DFT results

near-interface V_O–N defect in the Al2O3/GaN(0001) stack, Al2O3/GaN interface #2 (N-polar, (000-1)), 1.1 Å on the amorphous Al2O3 side / r²SCAN (remark: one site in one model; the defect moves or rebonds away from this site; not checked against measurements) / passivation energy ΔE_pass w.r.t. molecular N2 at EF − E_VBM = Eg/2 in GaN (< 0 if exothermic) -1.34 eV / reaction energy of passivation by NH3 with 3/2 H2 released (negative if exothermic), EF at mid-gap of GaN -0.35 eV